Calculated properties

## TiSn2O6 [P42/mnm]
derived from a search for surface states (r2SCAN) results
surface-to-bulk band gap ratio (semilocal DFT): 71 %

## tetragonal Cd4TeSe3 [I-42m]
derived from a search for surface states (r2SCAN+rVV10) results
remark: may differ on a face or cut of like energy
surface-to-bulk band gap ratio (semilocal DFT): 97 %